## ordered MgIn0.75Ga0.25 (P4/mmm, No. 123), (110) facet, 4.5 Å slab
HSE06 results
computed band-gap energy: 0.0 eV

## Fe3Co4NiB4 (Cmm2, No. 35), Zn substitutional on Fe (next to 4 B, 8 Co, 1 Fe and 2 Ni), 1 in every 9 substituted
HSE06 results
remark: doubtful: it includes the strain energy of another functional's geometry
substitutional energy: 1.2 eV